Compound & Symmetry & Theory & Remark & Formation enthalpy [eV per atom] \\
\hline
tetragonal MgZnSi$_{2}$Sb$_{4}$ & I$\bar{4}$ & hybrid DFT (HSE06) & doubtful: it includes the strain energy of another functional's geometry & -0.1 \\